DFT results

Within PBE, ordered InGa0.5Al0.5Se2S (P1, #1) is found to have a mixing energy relative to In2GaAlSe6 and In2GaAlS6 in the R3 structure of 8.634 meV atom⁻¹.